Calculated properties

- Ag2B (space group P63/mmc): HSE06 (remark: without LO-TO splitting) maximum zone-center phonon frequency (no LO-TO splitting) 433 cm^-1